DFT results

| Formula | Case | Method | Remark | Result |
|---|---|---|---|---|
| MFM capacitor at V = 0 (film: Pca21 Hf₀.₅Zr₀.₅O₂ (001), both electrodes: W (110)) | 8 cation planes thick, ordered alloy, bcc W strained to fit the film, abrupt single-domain model, polarization counted from cubic fluorite, with 1/2 F added for each outermost cation at its top interface, at the bottom electrode | TASK on r2SCAN+rVV10 geometries | the same calculation in r2SCAN+rVV10 missed its lab check; includes any change in the interface's bonding | ferroelectric modulation of the electron barrier height (polarisation away from minus towards the electrode) -0.45 eV |
| substitutional C on the O site plus added H near the a-SiO₂/a-InGaZnO₄ heterointerface (interface model 2) | 6.6 Å into the a-InGaZnO₄ from interface 1 | HISS | one site in one model; the glass itself may hold the carrier; the passivant doesn't stay bonded at the defect; includes a wider rearrangement of the stack; an unsure charge correction; its depth differs with its charge; the same calculation in HSE06 missed its lab check | defect level (+7/-1) above EV of a-InGaZnO₄ 3.14 eV |
| hydroxylated monoclinic ZrO2(-111), with 4.5 bridging OH per nm² | surface Zr atom (bonded to 6 O and H, and to C of the adsorbate; 1.3 Å below the adsorbate-free surface's top heavy atom) beside intact adsorbed InMe3, coverage 0.75 per nm² | r2SCAN ΔSCF on r2SCAN+rVV10 geometries | its lab check passed, but had no case like this; a bond of the surface opens; less sure for a transition metal in a compound | EB(Zr 3d5/2) − EB(substrate Zr 3d5/2) 0.31 eV; initial-state contribution to the Zr 3d5/2 core-level shift relative to the substrate peak 0.32 eV; Zr 3d5/2 XPS shift due to final-state effects, measured from the substrate's own peak -0.01 eV |
| BP (F-43m) with Ge replacing 1.56% of the P atoms (6.7×10²⁰ cm⁻³) | neutral dopants in a periodic supercell, undoped r2SCAN lattice parameters, without SOC | TASK on r2SCAN geometries | not checked against measurements | Fermi energy measured down from the top of the valence band in the dopant-free host with as many holes and a uniform neutralizing background 0.260 eV |
| hydroxylated monoclinic HfO₂ (1̄11) facet with 2.3 terminal OH and 2.3 μ-OH groups per nm² | surface O atom (bonded to 2 Hf, and to Sn of the adsorbate; accepting an H bond from O; 0.6 Å below the adsorbate-free surface's top heavy atom) beside intact adsorbed SnCl4, 0.76 nm⁻² coverage | PBEsol ΔSCF on r2SCAN+rVV10 geometries | its lab check passed, but had no case like this; a bond of the surface opens | O 1s BE (vs. E_vac of the adsorbate-free surface, one-point calibration to experiment) 536.00 eV; EB(O 1s) − EB(substrate O 1s) 0.65 eV |
| the reaction Cu(CH3C(O)CHC(CH2)O)* → Cu* + CH3C(O)CHC(CH2)O* on Al/Cu-terminated η2-CuAl(001) (axes b < c < a) | - | rev-vdW-DF2 | this method puts whole depositions too far uphill | reaction energy relative to isolated adsorbed species, without coadsorbate interactions -0.10 eV |
| non-crystalline In-Zn oxide of metal composition In:Zn = 2:1 | In atom (with a share of the trapped electrons; neighbours O at 2.08, 2.09 and 2.28 Å; nearest metal Zn at 2.60 Å; 2.93 Å from the defect) at interstitial H (charge -1; as a hydroxyl; nearest metals Zn at 2.4 Å, In at 2.8 Å, In at 2.9 Å, In at 3.0 Å and In at 3.1 Å) | LAK ΔSCF on r2SCAN geometries | not checked against measurements; a learned potential made the glass; metals trap two of the electrons, and in HSE06 such forms are almost never as stable as charge +1; without the cell's charged background, about 0.2 eV higher per unit of positive charge | In 3d XPS binding energy shift vs. the mean over In atoms in the defect-free film -0.17 eV |
| a single Au adatom on Ir(111) under 1.5% of biaxial compression | - | transition-state theory on r2SCAN+rVV10 | not checked against measurements | hopping rate per path in the easiest direction at 25 °C 2.4e+09 s⁻¹; hopping rate per path in the easiest direction at 100 °C 8.3e+09 s⁻¹; hopping rate per path in the easiest direction at 250 °C 3.5e+10 s⁻¹ |
| O vacancy with added S near the amorphous Al₂O₃/amorphous SiO₂ interface | 0.6 Å into the a-Al₂O₃ from interface 1 | HISS | one site in one model; shallow levels aren't counted; includes a wider rearrangement of the stack; a more oxidized form may be more stable; its depth differs with its charge | stable charge state at the a-Al₂O₃ VBM 3 e; defect charge state with the Fermi level at the conduction band edge of amorphous Al₂O₃ 0.00 e |
| initially clean Rh(111) after adsorption of 12.1 Br atoms per nm² | in-plane supercell area: 0.75 nm2 | r2SCAN+rVV10 | a rebuilt layer, which a real surface needn't reach; r2SCAN+rVV10's magnetism here may be an artefact | number of severed backbonds in the slab cell 9 |
| bare rutile TiO2(110) | band of the symmetric Mo-O stretch of O bonded to Mo and two Ti (mixed with the Mo-O stretch of O bonded to Mo and Ti; one mode per cell) at the reacting site after the step MoO2Cl2 → MoO2Cl* + Cl*, 1.1 nm² cell | PBEsol | not checked against measurements; the product may have lower forms; less sure, as it couples to atoms that were held; rough, from few k-points | in-plane IR intensity per cell (x + y) 570 km/mol |
| a-Ga₂O₃ | Ga atom (bonded to 5 O at 1.88 to 2.02 Å), non-defective cell, melt-quench realization 6 | r²SCAN | such values missed their lab check; a learned potential made the glass; the sign means little, as η is near 1 | ⁷¹Ga quadrupole coupling constant (C_Q) -12.0 MHz; EFG asymmetry parameter η 0.96 |
| aluminum nitride | zirconium–magnesium defect pair (ZrAl–MgAl), charge -1, spin 1/2, about Cs symmetry, nucleus: Zr with 5 N at 1.99 to 2.73 Å, part of the defect and with the most spin | PBEsol on HSE06 geometries | not checked against measurements | quadrupole interaction constant eQV_zz/h for zirconium-91 -26.7 MHz |
| the reaction Si2H6* + Br* → SiH3SiH2* + HBr* on Sc/Si-terminated ScSi(010) (axes c < a < b) | - | harmonic transition-state theory on optB88-vdW//rev-vdW-DF2 | the same calculation in rev-vdW-DF2 missed its lab check on barriers; no saddle, and the path may rise further | log10(kf/s⁻¹) at 200 °C, per site at unit coverages -18.1; log10(kf/s⁻¹) at 300 °C, per site at unit coverages -12.3; log10(kf/s⁻¹) at 400 °C, per site at unit coverages -8.2; log10 of the reverse rate constant in s⁻¹ at 300 °C, per site at unit coverages 7.3 |
| clean GaN(101̄0) slab | Ti atom (bonded to 4 Cl, and to 2 N of the surface) of intact adsorbed TiCl4, 1.01 nm⁻² coverage | HSE06 ΔSCF on r2SCAN+rVV10 geometries | its lab check passed, but had no case like this; partly dissociated, with a bond stretched by over 18%; its calibration, in a metal, may not carry over; less sure, as electrons probably drifted into a level that the hole pulls down; less sure for a transition metal in a compound | Ti 2p3/2 BE (vs. E_vac of the adsorbate-free surface, one-point calibration to experiment) 462.21 eV |
| diamond (carbon) | tin–magnesium defect pair (SnC–MgC), charge -1, spin 1/2, about C1 symmetry, nucleus: C with 4 C at 1.45 to 1.65 Å and 1 Mg at 1.84 Å, 3.07 Å from the atom with the most spin | HSE06 | - | ¹³C hyperfine tensor eigenvalue with the smallest absolute value -13.2 MHz; A(¹³C) principal value (second largest in magnitude) -17.5 MHz; largest-magnitude principal value of the ¹³C hyperfine tensor -18.5 MHz; core polarisation term of the ¹³C isotropic HFCC 0.59 MHz |
| non-crystalline Ga-Zn oxide of metal composition Ga:Zn = 1:1 | Ga atom (bonded to 4 O; 3.83 Å from the defect) at an O vacancy holding one H (charge +1; as H on metal; the missing O was bonded to 1 Ga and 3 Zn; nearest metals Zn at 1.9 Å, Zn at 1.9 Å, Ga at 2.0 Å, Zn at 2.4 Å and Zn at 3.7 Å) | HSE06 on r2SCAN geometries | such values missed their lab check; a learned potential made the glass | ⁷¹Ga quadrupole coupling constant (C_Q) -14.8 MHz |
| aqueous cleavage of the Sn-O bond of Sn(CH3)(OH)2-OSn(OH)2CH3 (a cluster model of a tin-oxo resist) by H2O2 (keeping its O-O bond) | microsolvated by 3 extra waters, 1 mol/L etchant, metal binds the entering ligand first | ωB97M-V/C-PCM//B3LYP-D4 | this method missed its lab check; includes the metal's uptake of water; the metal may hold too few waters; forms with a further bridge, which can be much lower, were left out | ΔGPC relative to isolated reactants (T = 25 °C) -9.1 kJ/mol |
| 5-fold site of α-AlF₃(011̄2) | ligand transfer F* + Al(CH3)3 → CH3* + AlF(CH3)2, which hands CH3 to a top Al atom (originally bonded to 5 F; already with 1 CH3 in place of as many F), in-plane supercell area: 1.92 nm2 | r2SCAN+rVV10 | - | C-Al separation at the saddle point (bond formed in the reaction) 2.15 Å; Al-F separation at the saddle point (bond formed in the reaction) 2.24 Å; r(Al-C) at the TS, bond broken 2.16 Å; r(F-Al) at the TS, bond broken 2.15 Å; lower bound on ν‡, the imaginary frequency at the saddle point 122 cm^-1 |
| defect-free freestanding 1H-WS₂ monolayer with one P atom on it | at a site where it displaces an atom of the sheet | r2SCAN+rVV10 | bonds of the sheet break open | distance along the surface normal from the sheet mid-plane 1.55 Å; lateral distance d_lat to the centre of the defect 1.78 Å; minimum interatomic distance d_min between guest phosphorus and the sheet's sulfur 1.94 Å; minimum interatomic distance d_min between guest phosphorus and the sheet's tungsten 2.41 Å |
| Cl₂-adsorbed hydroxylated bixbyite In₂O₃ (111) surface, 3.4 bridging OH groups/nm² | molecularly adsorbed at 0.56 per nm² | rev-vdW-DF2//r2SCAN+rVV10 | not checked against measurements; partly dissociated, with a bond stretched by over 18%; a bond of the surface opens | E_ads (negative for stable adsorption) -0.79 eV |
| the reaction PH3* → PH2* + H* on Cu(111) | - | rev-vdW-DF2 | - | r(P···H) of the scissile bond in the transition structure 2.04 Å; magnitude of the TS imaginary frequency with the slab atoms held fixed 857 cm^-1; Q_ads^TS (Bader, net) -0.13 e; ZPE difference between transition state and initial state -0.12 eV |
| the reaction H2* → 2 H* on Mo(321) precovered with 9.0 CO per nm² | 1.11 nm² cell | RPBE//rev-vdW-DF2 | the layer has a lower arrangement that the search missed; the search may have missed a lower arrangement of the layer | barrier height from the adsorbed reactant to the transition state 0.53 eV; ETS − E(gas-phase reactant) 0.54 eV; coverage-induced shift of the transition-state energy from its clean-surface value, both relative to the gas phase 0.78 eV |
| aqueous conversion of [Ti(HPO4)2(OH)2(H2O)]²⁻ (distorted octahedral, singlet, ligand bound by 3 phosphoryl O, protonated at phosphoryl O ×2) to [Ti(HPO4)2(OH)2]²⁻ (trigonal bipyramidal, singlet, ligand bound by 3 phosphoryl O, protonated at phosphoryl O ×2) | balanced by liquid water; ligand, in any protonation state: phosphate | PBE0-D3(BJ)/SMD//B3LYP-D4 with no outer waters | not checked against measurements | standard Gibbs free energy change at 25 °C -6.4 kJ/mol |